{"formula": "Si2Cl6 adsorbed on Si-terminated C54-TiSi2(111) precovered with 3.3 (Cp) per nm²", "case": "slab cell with a surface area of 1.82 nm²", "xc": "r2SCAN+rVV10//rev-vdW-DF2", "remark": "the same calculation in rev-vdW-DF2 missed its lab check on clean surfaces; the clean surface's cell may differ in width", "change in adsorption energy from the clean surface (positive if weaker) [eV]": -0.08}